DFT results

At the ωB97M-V//r²SCAN+rVV10 level, HCOOH on a Si(100)-(2×1) slab whose dimer atoms each carry one Cl (coverage 0.85 per nm², reacted: 1 of its O on 1 Si, its C on 1 Si, inserted into a surface bond, and in the surface 1 Si-Si bond opened) (remark: not checked against measurements; other products may be lower) shows a reaction energy for chemisorption from the gas, with reaction at the surface (negative = exothermic) of -0.58 eV. According to r²SCAN+rVV10, CF adsorbed on the α-quartz SiO$_2$ (0001) surface (9.7 geminal silanols nm⁻²) (coverage 0.70 per nm², reacted: CHOF (with OH from the surface, on Si)) (remark: this method missed its lab check; other products may be lower) has a reaction energy for chemisorption from the gas, with reaction at the surface (negative = exothermic) of -1.84 eV.